Calculated properties

When the Pᵢ defect in Bi₃SbTe₆ (R-3m, No. 166) (ordered alloy) is calculated with DD-RSH-CAM, the minimum P–Te interatomic distance in charge state +3 is 2.51 Å and the minimum P–Te interatomic distance in charge state -1 is 2.43 Å.